DFT results

According to DFT-PBE, Ca₃Ga₇Ni₂ (R3̄m, rhombohedral) has a lattice constant a of 5.521 Å and a lattice constant c of 25.43 Å.